Simulation summary

NbS2 (P63mc), sheet, 2 layers by LDA -> density of states within about 0.2 eV of the Fermi energy 0.577 states/eV per atom
TiGeSi (C2/c) by r2SCAN+rVV10 -> density of states within about 0.2 eV of the Fermi energy 0.331 states/eV per atom
ZnAuGe2 (Pmn21) by r2SCAN -> density of states within about 0.2 eV of the Fermi energy 0.383 states/eV per atom
Ti3WCN (Imm2), (010) slab, d_slab = 6.4 Å by PBE -> density of states within about 0.2 eV of the Fermi energy 0.607 states/eV per atom
alpha-LaC2, (001) slab, d_slab = 6.5 Å by r2SCAN -> density of states within about 0.2 eV of the Fermi energy 0.305 states/eV per atom
LaNiBN (P4/nmm), (100) slab, d_slab = 3.8 Å by PBE -> density of states within about 0.2 eV of the Fermi energy 0.575 states/eV per atom
Au2Ag (Immm), (010) slab, d_slab = 10.2 Å by PBEsol -> density of states within about 0.2 eV of the Fermi energy 0.294 states/eV per atom
BaCa5 (C2/m) by r2SCAN -> density of states within about 0.2 eV of the Fermi energy 1.170 states/eV per atom
alpha-Co2Si, (100) slab, d_slab = 9.8 Å by PBE -> density of states within about 0.2 eV of the Fermi energy 1.045 states/eV per atom, spin polarization near the Fermi level -30.14 %, max. atomic spin moment ms 1.474 Bohr magnetons
Ge3C (P-6m2), (11-20) slab, d_slab = 3.6 Å by PBE+D3(BJ) (remark: doubtful) -> density of states within about 0.2 eV of the Fermi energy 0.385 states/eV per atom
ZrTiSi4 (P2/c), (001) slab, d_slab = 4.3 Å by PBEsol -> density of states within about 0.2 eV of the Fermi energy 0.498 states/eV per atom
rocksalt MnS by revPBE (remark: not the ground state) -> density of states within about 0.2 eV of the Fermi energy 0.481 states/eV per atom, avg. Fermi velocity vF 4.976 10⁵ m/s, spin polarization near the Fermi level 0.47 %, max. atomic spin moment ms 4.117 Bohr magnetons; vs lab value: ordered moment = 5 μB (α, for Mn, low temperature, neutron diffraction)
Cu5Zn2 (C2/m), (001) surface, 11.6 Å film by LDA -> density of states within about 0.2 eV of the Fermi energy 0.326 states/eV per atom
PtPdGeSi (P21/m), (010) slab, d_slab = 3.6 Å by PBE -> density of states within about 0.2 eV of the Fermi energy 0.635 states/eV per atom
WMoSi4 (P4/mmm) by PBEsol -> density of states within about 0.2 eV of the Fermi energy 0.089 states/eV per atom
W2Mo3 (C2/m), (100) slab, d_slab = 3.5 Å by PBEsol -> density of states within about 0.2 eV of the Fermi energy 1.074 states/eV per atom
TiSi (Cmmm), (010) surface, 12.4 Å film by LDA -> density of states within about 0.2 eV of the Fermi energy 0.680 states/eV per atom
MoFe2B4 (Immm), (001) slab, d_slab = 12.5 Å by PBEsol -> density of states within about 0.2 eV of the Fermi energy 0.507 states/eV per atom, spin polarization near the Fermi level -47.14 %, max. atomic spin moment ms 1.511 Bohr magnetons
MnCoAs (Pmm2), (100) slab, d_slab = 12.4 Å by PBEsol -> density of states within about 0.2 eV of the Fermi energy 0.823 states/eV per atom, spin polarization near the Fermi level -15.60 %, max. atomic spin moment ms 3.377 Bohr magnetons
FePd (R-3m), (11-20) surface, 6.8 Å film by PBE -> density of states within about 0.2 eV of the Fermi energy 0.994 states/eV per atom, spin polarization near the Fermi level -57.07 %, max. atomic spin moment ms 3.110 Bohr magnetons
PtNiGe2 (Pmc21), (010) slab, d_slab = 11.9 Å by PBEsol -> density of states within about 0.2 eV of the Fermi energy 0.512 states/eV per atom
ScVB2 (Pmn21), (100) slab, d_slab = 9.2 Å by PBEsol -> density of states within about 0.2 eV of the Fermi energy 0.562 states/eV per atom
BiPd (P63/mmc), (10-10) slab, d_slab = 14.7 Å by PBEsol -> density of states within about 0.2 eV of the Fermi energy 0.610 states/eV per atom
Sr2CuO4, thin film exposing the (001) face, with a thickness of about 12 Å, orientation given in the ordered crystal's own axes by WC (remark: doubtful) -> density of states within about 0.2 eV of the Fermi energy 0.602 states/eV per atom
MnP-type RhGe, (100) slab, d_slab = 11.3 Å by PBE -> density of states within about 0.2 eV of the Fermi energy 0.592 states/eV per atom
W2MoSi6 (C2/m), (100) surface, 15.6 Å film by PBEsol -> density of states within about 0.2 eV of the Fermi energy 0.334 states/eV per atom
InSb, thin film exposing the (100) face, thickness ≈ 12 Å by PBE -> density of states within about 0.2 eV of the Fermi energy 0.350 states/eV per atom
alpha-TiO, (010) slab, d_slab = 6.2 Å by PBEsol -> density of states within about 0.2 eV of the Fermi energy 0.407 states/eV per atom
FeCo3 (Pmmm), (110) slab, d_slab = 8.0 Å by PBE -> density of states within about 0.2 eV of the Fermi energy 1.056 states/eV per atom, spin polarization near the Fermi level -58.26 %, max. atomic spin moment ms 2.628 Bohr magnetons
TaC (P63mc), (11-20) slab, d_slab = 8.6 Å by PBE (remark: doubtful: the average over energy may be far from the value at the Fermi level itself, and can even change the other way) -> density of states within about 0.2 eV of the Fermi energy 0.457 states/eV per atom
CoAl6 (Immm), (110) surface, 11.3 Å film by LDA -> density of states within about 0.2 eV of the Fermi energy 0.465 states/eV per atom
AlCu (P-6m2) by r2SCAN -> density of states within about 0.2 eV of the Fermi energy 0.220 states/eV per atom, avg. Fermi velocity vF 8.500 10⁵ m/s